DFT results

* gaseous FeF(CO)3, name: tricarbonylfluoroiron: ωB97M-V//ωB97X-D3(BJ) (remark: not checked against measurements; a ground state's spin is unsure) first vertical ionization energy 8.05 eV, IE_ad 7.37 eV
* gaseous TiCl2Br, name: bromodichlorotitanium: PBE0-D3(BJ)//ωB97X-D3(BJ) first vertical ionization energy 9.11 eV